Crystal  Case  Functional  Remark  Enthalpy change of the reaction at 298 K [eV]
reaction Ir(hfac)(CO)2(g) + chd(g) → Ir(s) + 7/6 C6H6(g) + 2 CF3CHO(g) + 2 CO(g)  chd: 1,3-cyclohexadiene, hfac: hexafluoroacetylacetonate  ωB97M(2) with measured sublimation enthalpies  the same calculation in ωB97M-V missed its lab check  1.67
reaction Ni(CH2CHCH2)Cp(g) + 3/2 (CH3)3CNH2(g) → Ni(s) + 25/6 CH3CHCH2(g) + 3/2 HCN(g)  -  ωB97M(2) with measured sublimation enthalpies  the same calculation in ωB97M-V missed its lab check  3.76
formation of solid TiSi2 from Ti(C6H6)2(g) and 2 SiH4(g) with release of C6H6(g), 3 C2H2(g) and 4 H2(g)  -  ωB97M(2) with measured sublimation enthalpies and rev-vdW-DF2's formation energy of the solid  the same calculation in ωB97M-V missed its lab check  4.35
reaction Cu(hfac)(cod)(g) + 4 O2(g) + 5/3 NH3(g) → Cu(s) + cod(g) + 5 CO2(g) + 5/6 N2(g) + 6 HF(g)  cod: 1,5-cyclooctadiene, hfac: hexafluoroacetylacetonate  ωB97M(2) with measured sublimation enthalpies  the same calculation in ωB97M-V missed its lab check  -19.08
5 Mo(C6H6)2(g) + 3/2 Si2H6(g) → Mo5Si3(s) + 10 C6H6(g) + 9/2 H2(g)  -  ωB97M(2) with measured sublimation enthalpies and rev-vdW-DF2's formation energy of the solid  the same calculation in ωB97M-V missed its lab check  -10.32
reaction 12 Al(CH3)2Cl(g) + ScI3(g) → Al3Sc(s) + 6 Al(CH3)Cl2(g) + 3 AlI(g) + 18 CH3(g)  -  CCSD(T) with measured sublimation enthalpies and rev-vdW-DF2's formation energy of the solid  -  35.23
reaction MoH2Cp2(g) + 10 O2(g) → Mo(s) + 10 CO2(g) + 6 H2(g)  -  ωB97M(2) with measured sublimation enthalpies  the same calculation in ωB97M-V missed its lab check  -42.60
reaction Ru(PhEt)(chd)(g) → Ru(s) + PhEt(g) + chd(g)  PhEt: ethylbenzene, chd: 1,3-cyclohexadiene  CCSD(T) with measured sublimation enthalpies  -  -0.52
overall reaction WBr5(g) + (5/4) SiH4(g) → W(s) + (5/4) SiBr4(g) + (5/2) H2(g)  -  ωB97M(2) with measured sublimation enthalpies  the same calculation in ωB97M-V missed its lab check  -3.07
the reaction Ni(CH2CHCH2)Cp(g) + 3 SiH3N(CH3)2(g) → NiSi2(s) + CpH(g) + SiH3CH2CHCH2(g) + 3 HN(CH3)2(g) + H2(g)  -  CCSD(T) with measured sublimation enthalpies and rev-vdW-DF2's formation energy of the solid  -  -0.89
reaction Co(EtCp)2(g) + 14 O2(g) → Co(s) + 14 CO2(g) + 9 H2(g)  -  ωB97M-V with measured sublimation enthalpies  this method missed its lab check  -57.73
the reaction RhF6(g) + 5/2 SiH2Cl2(g) → RhSi(s) + 3/2 SiF4(g) + 5 HCl(g)  -  CCSD(T) with measured sublimation enthalpies and rev-vdW-DF2's formation energy of the solid  -  -16.91